compound	space group	system	functional	result
Tl2Ga3P3S3	Pm	-	PET-OMAD-S+D3(BJ) (machine-learned potential)	lowest optical phonon at the zone centre (negative if imaginary) 27.62 cm⁻¹
Ti2SSe3	P-3m1	-	vdW-DF-cx	lowest optical phonon at the zone centre (negative if imaginary) 87.71 cm⁻¹
TaNiGa	F-43m	+1% biaxial strain in the (001) plane	DFT-HSE06	lowest optical phonon at the zone centre (negative if imaginary) 196.6 cm⁻¹
In4P2AsSb	P3m1	-2% biaxial strain parallel to (0001)	vdW-DF2	lowest optical phonon at the zone centre (negative if imaginary) 26.88 cm⁻¹
TaV2N3	P4/mmm	keeping the TaNb2N3 lattice	DFT-PBEsol	lowest optical phonon at the zone centre (negative if imaginary) -155.1 cm⁻¹
Y2TeS	R3m	-	DFT-HSE06	lowest optical phonon at the zone centre (negative if imaginary) 125.7 cm⁻¹
KMg4Sb3	R-3m	+3% biaxial strain in the (0001) plane	DFT-PBEsol	lowest optical phonon at the zone centre (negative if imaginary) 48.10 cm⁻¹
Sr6S5Se	C2/m	+2.25% biaxial strain parallel to (001)	DFT-r2SCAN	lowest optical phonon at the zone centre (negative if imaginary) 91.78 cm⁻¹
TaIr2Ga	P4/mmm	-	DFT-PBEsol	lowest optical phonon at the zone centre (negative if imaginary) 94.15 cm⁻¹; resistivity from phonons at 300 K (in the basal plane) 8.413 μΩ cm; resistivity from phonons at 300 K (along c) 7.803 μΩ cm; electron-phonon coupling constant λ 0.431; electrons' mean free path at 300 K 16.62 nm
La2NiSi	R3m	-	DFT-PBEsol	lowest optical phonon at the zone centre (negative if imaginary) 109.0 cm⁻¹; resistivity from phonons at 300 K (in the basal plane) 91.11 μΩ cm; resistivity from phonons at 300 K (along c) 91.64 μΩ cm; electron-phonon coupling constant λ 0.557; electrons' mean free path at 300 K 2.650 nm
Cu6SnWSe4S4	Imm2	+1.6% biaxial strain in the (010) plane	PET-OMat-S (machine-learned potential)	lowest optical phonon at the zone centre (negative if imaginary) 49.05 cm⁻¹
RbNa2TaSe4	I-42m	-	r2SCAN+D3(BJ)	lowest optical phonon at the zone centre (negative if imaginary) 44.37 cm⁻¹; mean electronic relative permittivity 4.063; long-wavelength refractive index (mean over directions) 2.016; birefringence (extraordinary less ordinary index) 0.009